{"compound": "gaseous TaCl5(thf)", "system": "name: pentachloro(tetrahydrofuran)tantalum", "method": "binary-encounter-Bethe (BEB) theory on Hartree-Fock orbitals with an ωB97M-V threshold", "remark": "not checked against measurements; its ionization threshold is unsure; Hartree-Fock's electronic state may differ from DFT's", "electron-impact ionization rate coefficient (Maxwellian electrons, kT = 2 eV) [m³/s]": 3.8e-16, "electron-impact ionization rate coefficient (Maxwellian electrons, kT = 3 eV) [m³/s]": 4e-15, "electron-impact ionization rate coefficient (Maxwellian electrons, kT = 5 eV) [m³/s]": 3.2e-14, "electron-impact ionization rate coefficient (Maxwellian electrons, kT = 10 eV) [m³/s]": 1.8e-13}
{"compound": "hydrogen interstitial (H_i) in a-InGaZnO4 quenched at a rate of 3 K/ps", "system": "168-atom supercell, sample 6", "method": "HSE06 (relaxed in HSE06)", "remark": "a learned potential made the glass; not checked against measurements; the RPA puts such levels lower in energy", "transition level below conduction band (+1/-1, between each charge's most stable site, counting only the hydride at -1) [eV]": -1.02, "transition level below conduction band (+1/-1, between each charge's most stable site) [eV]": -0.67}